Calculated properties

According to transition-state theory on r²SCAN+rVV10, the reaction Sn-O-H* + InMe3 → Sn-O-InMe2* + CH4 (next cycle's ligand exchange; following O-H* + SnCl4 → O-SnCl3* + HCl and then O-SnCl3* + H2O → O-SnCl2(OH)* + HCl and then O-SnCl2(OH)* + H2O → O-SnCl(OH)2* + HCl and then O-SnCl(OH)2* + H2O → O-Sn(OH)3* + HCl; the grafted Sn is bonded to one O and one OH of the surface) on α-cristobalite SiO2(101) with 4.9 single silanols per nm² (1.63 nm² cell) (remark: this method missed its lab check on barriers; other bonds change too; the starting surface has a lower form) has a log10 of the rate constant of crossing the barrier in s⁻¹ (from the adsorbed state, 400 °C) of 7.6.